DFT results

According to r2SCAN, a Si self-interstitial in alpha-quartz SiO2 (P3221) (total spin moment of 0 μB in the +4 charge state and 1 μB in the +3 charge state, with a metastable structure in the +3 charge state) (remark: one charge is never the lowest (negative U); an unsure charge correction; one vibration describes it poorly; from an extrapolated curve; such values missed their lab check) has a Huang Rhys factor (charge +3, from the geometry of charge +4) of 120.